DFT results

CaMn2O2(PO4)2 [Fddd] by hybrid DFT (HSE06) => calculated minimum vertical gap between the valence and conduction bands 1.57 eV
C11H13F3O7 [P21, monoclinic] by r2SCAN+rVV10 => b-axis hole effective mass 11 m0, hole mass along the a-axis 12 m0
TiFe3Si2 [P-3m1, trigonal] by DFT (r2SCAN) => bulk modulus B 258 GPa
YNi12 [I4/mmm, tetragonal] by DFT (r2SCAN) => net spin moment 0.54 μB per atom